r²SCAN+rVV10 predicts that a top Ni atom (originally bonded to 5 Cl) carrying 1 PEt3 on NiCl2 (10-14) (1.44 nm² cell) has a Ni Bader charge of 0.99 e, a total Bader charge of the ligands of 0.29 e, a Δz of the Ni atom (positive outward) of 0.33 Å, a shortest nickel–surface bond length of 2.37 Å and a number of unbroken bonds between the Ni atom and the surface of 5. r²SCAN predicts that a Ni_i center in zinc blende Ge0.5Si0.5 in F-43m has a Bader charge of the Ni atom in charge state 0 of -0.19 e.